DFT results

1. Si dangling bond (backed by three O) with added F near the interface of nitrided SiO2 on Si(110), 6.1 Å deep in a-SiO$_{2}$, measured from interface 1: HSE06 (remark: one site in one model; the site was built around H, so may be tight; a lower structure may be missing; not checked against measurements) E$_{b}$ (>0 bound) vs. interstitial F at 5.9 Å in a-SiO$_{2}$, E$_{F}$ = E$_{VBM}$(Si) 3.92 eV, F binding energy (positive if bound) relative to interstitial F 5.9 Å into amorphous SiO$_{2}$, Fermi level at mid-gap of Si 3.72 eV, E$_{b}$,F (positive if bound) w.r.t. interstitial F 5.9 Å into amorphous SiO$_{2}$ at E$_{F}$ = E$_{C}$(Si) 3.16 eV